Simulation summary

Q: What does r2SCAN+rVV10 give for Th2InSb (Fm-3m)?
A: The volume per atom is 29 Å^3/atom.

Task: estimate the r2SCAN meta-GGA result for Sc2Si (Pnma).
Answer: volume per atom 20 Å^3/atom

Task: estimate the r2SCAN+U result for O6PoW (R-3).
Answer: volume per atom 13 Å^3/atom

Q: What does r2SCAN+rVV10 give for NiAs-type BeTe (P63/mmc)?
A: The volume per atom is 19 Å^3/atom.

Task: estimate the r2SCAN+rVV10 result for AgS4TaW (Cmcm).
Answer: volume per atom 19 Å^3/atom

Task: estimate the r2SCANh result for CrNb15Ni8O48 (P1).
Answer: volume per atom 11 Å^3/atom

Task: estimate the r2SCAN meta-GGA result for AsInO6Sr2 (P2_1/c).
Answer: volume per atom 12 Å^3/atom

Q: What does r2SCAN meta-GGA give for BeCu11InMg2Sn5Te20 (I-4)?
A: The volume per atom is 29 Å^3/atom.